{"compound": "Al6N2P3As", "space_group": "Cm", "method": "HSE12s", "theoretical minimum direct energy gap [eV]": 1.195}